First-principles data

We ran r2SCAN on Cu2OCl2 (Fddd) and found that its E(lowest non-FM order) − E(FM) is -21 meV per magnetic atom. When Ni4Al3Si (Im-3m) is calculated with r2SCAN, the magnetic moment per atom is 0.00 μ_B/atom. When BaZnMnN2 (P4/nmm) is calculated with r2SCAN, the largest atom-resolved magnetic moment is 3.29 Bohr magnetons, the net magnetization is 0.00 T and the E(lowest non-FM order) − E(FM) is -795 meV per magnetic atom. When MnZn2 (Fd-3m) is calculated with PBE, the heat of formation is 0.09 eV atom⁻¹. We ran r2SCAN+U on quadruple perovskite LaCu3Cr4O12 and found that its magnetic moment per atom is 0.00 μ_B/atom. When NaVWO6 (Cm) is calculated with r2SCAN+rVV10, the heat of formation is -2.43 eV atom⁻¹. We ran HSEsol on NaYSe2 (R-3m) and found that its heat of formation is -1.94 eV atom⁻¹. We ran PBE on Hf2VO5 (Cmcm) and found that its ρ is 7.46 g cm⁻³, its decomposition energy (negative if stable) is 171 meV per atom and its cohesive energy of the solid is 7.15 eV atom⁻¹.